- Pd₂AuGa₄ [C2/m, No. 12]: r2SCAN CIELAB lightness L* 82, CIE a* 2, b* (CIELAB color) 1, colour coordinate C* (CIELAB) 3
- HfFeIrGa [F4̄3m, No. 216]: r2SCAN G-modulus 99.7 GPa, Young's modulus (Y) 254 GPa, Poisson ratio 0.28, D_calc 14.1 g cm⁻³, bulk modulus 189 GPa, A^U 0.11